{"compound": "amorphous SiOCN with 11 at.% H (Si40O40N18C10H14 model)", "system": "reaction Si-N + HF → Si-F + H-N of one molecule with one Si-N bond, at one 1.72 Å bond picked as typical, with the attacked Si bonded to 2 O and 2 N, and the leaving N to 3 Si at angles of 118° and 118° to the bond, at the transition state", "method": "r²SCAN+rVV10", "remark": "the glass is a bond-switching model; other bonds change too; the highest of 2 saddles; the attacked bond doesn't fully break", "r(Si_attacked–N_leaving) [angstrom]": 1.84, "interatomic distance from the attacked Si center to the F of the reacting molecule [angstrom]": 1.94, "d(F_molecule–H_transferred) [angstrom]": 2.07, "distance between the leaving-group nitrogen and the transferring hydrogen [angstrom]": 1.04}
{"compound": "amorphous SiCN:H with a hydrogen content of 39 at.% (simulation cell Si36N22C28H54)", "system": "reaction Si-N + H2O → Si-OH + H-N of one molecule with one Si-N bond, at one 1.77 Å bond picked as typical, with the attacked Si bonded to 1 N and 3 C, and the leaving N to 3 Si at angles of 113° and 119° to the bond, with the molecule beside it, before it reacts", "method": "r²SCAN+rVV10", "remark": "the glass is a bond-switching model", "r(Si_attacked–N_leaving) [angstrom]": 1.77, "interatomic distance from the attacked Si center to the O of the reacting molecule [angstrom]": 4.94, "d(O_molecule–H_transferred) [angstrom]": 0.97, "distance between the leaving-group nitrogen and the transferring hydrogen [angstrom]": 3.92}
{"compound": "a-Si3N4", "system": "reaction Si-N + NH3 → Si-NH2 + H-N of one molecule with one Si-N bond, at one 1.74 Å bond picked as typical, with the attacked Si bonded to 4 N, and the leaving N to 3 Si at angles of 118° and 124° to the bond, with the molecule beside it, before it reacts", "method": "r²SCAN+rVV10", "remark": "a learned potential made the glass; other bonds change too", "r(Si_attacked–N_leaving) [angstrom]": 1.75, "interatomic distance from the attacked Si center to the N of the reacting molecule [angstrom]": 4.92, "d(N_molecule–H_transferred) [angstrom]": 1.06, "distance between the leaving-group nitrogen and the transferring hydrogen [angstrom]": 5.58}
{"compound": "a-Si4O5N2", "system": "reaction Si-N + H2O → Si-OH + H-N of one molecule with one Si-N bond, at one 1.75 Å bond picked for a low transition state, with the attacked Si bonded to 2 O and 2 N, and the leaving N to 3 Si at angles of 115° and 129° to the bond, in the product", "method": "r²SCAN+rVV10", "remark": "a learned potential made the glass; the attacked bond doesn't fully break", "r(Si_attacked–N_leaving) [angstrom]": 2.00, "interatomic distance from the attacked Si center to the O of the reacting molecule [angstrom]": 1.69, "d(O_molecule–H_transferred) [angstrom]": 1.82, "distance between the leaving-group nitrogen and the transferring hydrogen [angstrom]": 1.04}
{"compound": "a-Si2N2O", "system": "reaction Si-N + HF → Si-F + H-N of one molecule with one Si-N bond, at one 1.76 Å bond picked for a low product, with the attacked Si bonded to 2 O and 2 N, and the leaving N to 3 Si at angles of 116° and 130° to the bond, in the product", "method": "r²SCAN+rVV10", "remark": "a learned potential made the glass; the molecule splits at another bond first; the attacked bond doesn't fully break", "r(Si_attacked–N_leaving) [angstrom]": 2.18, "interatomic distance from the attacked Si center to the F of the reacting molecule [angstrom]": 1.62, "d(F_molecule–H_transferred) [angstrom]": 2.28, "distance between the leaving-group nitrogen and the transferring hydrogen [angstrom]": 1.03}
{"compound": "amorphous SiBCN with 8% H (modelled as Si28B24N54C8H10)", "system": "reaction Si-N + H2 → Si-H + H-N of one molecule with one Si-N bond, at one 1.9 Å bond picked for a low product, with the attacked Si bonded to 3 N and 1 C, and the leaving N to 1 B and 2 Si at angles of 103° and 154° to the bond, at the transition state", "method": "r²SCAN+rVV10", "remark": "the glass is a bond-switching model; other bonds change too", "r(Si_attacked–N_leaving) [angstrom]": 2.38, "d(Si–H) between the attacked atom and the attacking atom from the molecule [angstrom]": 2.16, "distance between the attacking H of the molecule and the transferred H [angstrom]": 0.76, "distance between the leaving-group nitrogen and the transferring hydrogen [angstrom]": 2.09}
{"compound": "SiN:H (amorphous, H content 20 at.%, model Si44N62H26)", "system": "reaction Si-N + H2 → Si-H + H-N of one molecule with one Si-N bond, at one 1.75 Å bond picked for a low transition state, with the attacked Si bonded to 4 N, and the leaving N to 3 Si at angles of 116° and 133° to the bond, with the molecule beside it, before it reacts", "method": "r²SCAN+rVV10", "remark": "the glass is a bond-switching model", "r(Si_attacked–N_leaving) [angstrom]": 1.75, "d(Si–H) between the attacked atom and the attacking atom from the molecule [angstrom]": 3.08, "distance between the attacking H of the molecule and the transferred H [angstrom]": 0.75, "distance between the leaving-group nitrogen and the transferring hydrogen [angstrom]": 3.04}
{"compound": "Si-rich hydrogenated amorphous silicon nitride (a-SiN:H, 13 at.% H, Si52N56H16 supercell)", "system": "reaction Si-N + NH3 → Si-NH2 + H-N of one molecule with one Si-N bond, at one 1.83 Å bond picked for a low product, with the attacked Si bonded to 3 N and 1 Si, and the leaving N to 3 Si at angles of 114° and 125° to the bond, with the molecule beside it, before it reacts", "method": "r²SCAN+rVV10", "remark": "the glass is a bond-switching model", "r(Si_attacked–N_leaving) [angstrom]": 1.95, "interatomic distance from the attacked Si center to the N of the reacting molecule [angstrom]": 1.98, "d(N_molecule–H_transferred) [angstrom]": 1.03, "distance between the leaving-group nitrogen and the transferring hydrogen [angstrom]": 3.03}
{"compound": "amorphous Hf2Si2O5N2", "system": "reaction Si-N + NH3 → Si-NH2 + H-N of one molecule with one Si-N bond, at one 1.78 Å bond picked for a low transition state and for a low product, with the attacked Si bonded to 3 O and 1 N, and the leaving N to 3 Si at angles of 116° and 120° to the bond, at the transition state", "method": "r²SCAN+rVV10", "remark": "a learned potential made the glass", "r(Si_attacked–N_leaving) [angstrom]": 2.53, "interatomic distance from the attacked Si center to the N of the reacting molecule [angstrom]": 1.81, "d(N_molecule–H_transferred) [angstrom]": 1.03, "distance between the leaving-group nitrogen and the transferring hydrogen [angstrom]": 2.28}
{"compound": "hydrogenated amorphous silicon carbonitride (SiCN:H) with 21% H (modelled as Si46N32C26H28)", "system": "reaction Si-N + NH3 → Si-NH2 + H-N of one molecule with one Si-N bond, at one 1.73 Å bond picked as typical, with the attacked Si bonded to 1 H, 2 N and 1 C, and the leaving N to 3 Si at angles of 123° and 126° to the bond, in the product", "method": "r²SCAN+rVV10", "remark": "the glass is a bond-switching model; other bonds change too; the attacked bond doesn't fully break", "r(Si_attacked–N_leaving) [angstrom]": 1.93, "interatomic distance from the attacked Si center to the N of the reacting molecule [angstrom]": 1.90, "d(N_molecule–H_transferred) [angstrom]": 2.11, "distance between the leaving-group nitrogen and the transferring hydrogen [angstrom]": 1.02}